First-principles data

cubic ThNiPb (110) (space group F-43m), film 9.3 angstroms in thickness by r2SCAN+rVV10 -> ionization energy 3.59 eV
triclinic HgTl₄S₂ (100) (space group P-1), film 3.9 angstroms in thickness by HISS+SOC -> ionization energy 5.03 eV